Computed values

formula	symmetry	system	functional	remark	result
HgCd2S3	Cc	interstitial S	hybrid DFT (HSE06)	-	(+/2+) defect level above the top of the valence band 0.45 eV; (+/2+) defect level below the bottom of the conduction band 1.07 eV; (0/+) defect level above the top of the valence band 0.59 eV; (0/+) defect level below the bottom of the conduction band 0.93 eV
Sm₂O₂(CN₂)	P3̄m1, no. 164	native Sm interstitial (Smᵢ)	r2SCAN with HSE06 band edges	further charges may be stable; 4f levels left out	(2+/3+) defect level above the top of the valence band 2.72 eV; (2+/3+) defect level below the bottom of the conduction band 2.33 eV; (+/2+) defect level above the top of the valence band 2.73 eV; (+/2+) defect level below the bottom of the conduction band 2.31 eV; (0/+) defect level above the top of the valence band 3.67 eV; (0/+) defect level below the bottom of the conduction band 1.38 eV
Chevrel-phase TbMo₆S₈ (101̄1) surface	-	terminated by half a plane of Tb over S	DFT (r2SCAN)	-	electron work function 4.80 eV
BaMg₂Ti₂O₇ (010) surface	Imm2, no. 44	terminated by half a plane of BaO over TiO₂, from the bulk band edges	DFT (r2SCAN)	-	ionisation energy 4.59 eV
TbErAg₂Se₄	Cmm2, no. 35	Zr incorporated on the Er sublattice (Zr_Er)	r2SCAN with HSE06 band edges	further charges may be stable	zero-phonon line energy E_ZPL for capture of a hole by the defect with charge 0 1.21 eV; Franck–Condon shift for hole capture at charge 0 0.23 eV; average vibrational quantum for hole capture by a center of charge 0 20 meV; Huang–Rhys factor S (lower bound, hole capture, q = 0) 11.2; classical activation energy for non-radiative capture of a hole by the defect with charge 0 1.06 eV; PL peak position for radiative hole capture by the 0 charge state 0.98 eV
SrPTe₃	P2₁/c, no. 14	C incorporated on the P sublattice (C_P)	r2SCAN+rVV10 with HSE06 band edges	-	unpaired electron number in the q = 0 state 1; unpaired electron number in the q = -1 state 0.00
PdZrF6	R-3	(0001) surface, ending in half a plane of Pd over 3 F	DFT (r2SCAN)	-	specific surface energy 0.48 J/m²
ThNI	P4/nmm	C on N's site, in the growth that favours it most	r2SCAN+rVV10 with HSE06 band edges	further charges may be stable	formation energy for EF in the middle of the band gap 0.98 eV
BaCuSi₂P₃ (102̄) surface	P2₁/m, no. 11	terminated by BaCu over Si₂P, from the bulk band edges	hybrid DFT (HSE06)	-	conduction band minimum below the vacuum level 2.95 eV
Sm₃Au₃Bi₄	I4̄3d, no. 220	Te incorporated on the Bi sublattice (Te_Bi)	hybrid DFT (HSE06)	4f levels left out	(0/+) defect level above the top of the valence band 0.77 eV; (0/+) defect level below the bottom of the conduction band 0.00 eV
ordered PbZr₀.₂₅Ti₀.₇₅O₃	I4mm, no. 107	neutral O monovacancy (V_O), site 8d at 0.25 0 0.82, O-rich	DFT (r2SCAN)	-	defect formation energy without geometry optimisation 5.50 eV; change in total magnetic moment 0.0 μB
Ni₂Te₃O₈ (100) surface	C2/c, no. 15	terminated by half a plane of O over half a plane of Te, half a plane of O and O	r2SCAN+U	-	Δz of surface O (positive away from the slab center) -0.57 Å
BaTe₂F₁₀ (100) surface	C2/c, no. 15	terminated by F over F and Te	r2SCAN+rVV10	-	specific surface energy 0.23 J/m²
KCa₄(BO₃)₃	Ama2, no. 40	Ba incorporated on the K sublattice (Ba_K)	r2SCAN with HSE06 band edges	-	unpaired electron number in the q = +1 state 0.00; unpaired electron number in the q = 0 state 1; unpaired electron number in the q = -1 state 0.00; unpaired electron number in the q = -2 state 1; unpaired electron number in the q = -3 state 0.00
CaIBr (calcium bromide iodide)	P2₁/m, no. 11	-	r2SCAN+rVV10	-	exfoliation energy (E_exf) 9.0 meV/Å²; per-atom exfoliation energy 49 meV atom⁻¹; E_exf (lower-energy stacking) 9.7 meV/Å²
ordered Mg₀.₇₅Zn₀.₂₅O	Cm, no. 8	-	DFT (r2SCAN)	-	volume 11.8 Å3/atom
AgGaSiS₄	I4̄, no. 82	electron trapped by its own lattice distortion	DFT (r2SCAN)	-	polaron self-trapping energy 0.01 eV; energy level below the conduction band minimum 0.70 eV; lattice distortion energy 0.69 eV; activation energy for hopping 0.01 eV
PbCl2-type calcium fluoride	-	interstitial Li atom (Liᵢ)	DD-RSH-CAM	further charges may be stable	(0/+) defect level above the top of the valence band 12.07 eV; (0/+) defect level below the bottom of the conduction band 1.56 eV
ordered BaSe₀.₈S₀.₂	Immm, no. 71	S monovacancy (V_S)	r2SCAN+rVV10 with HSE06 band edges	further charges may be stable	spectral width of the emission at T = 300 K (h⁺ capture, initial q = +1) 0.43 eV
Bi₂B₈O₁₅ (bismuth octaborate)	P1̄, no. 2	(001) face, terminated by O over BiB₂O₃	DFT (r2SCAN)	-	specific surface energy 0.59 J/m²
(AgₓCu₁₋ₓ)₂ZnSiS₄ (x = 0.25)	Pc, no. 7	random mixed crystal	DFT (r2SCAN)	-	volume 18.6 Å3/atom
HgIn₄As₄Se	R3m, no. 160	interstitial H atom (Hᵢ), in the growth that favours it most	r2SCAN+rVV10 with HSE06 band edges	-	E_form at the VBM (q = +1) 0.90 eV; E_form at the VBM (q = 0) 1.20 eV
C5H3ClCuNS	P21/c	(100) surface, ending in Cl over H	r2SCAN+rVV10	-	specific surface energy 0.13 J/m²
zinc-blende ZnS	-	native S interstitial (Sᵢ)	hybrid DFT (HSE06)	-	free-to-bound emission linewidth at 300 K (electron capture in charge state +1) 0.41 eV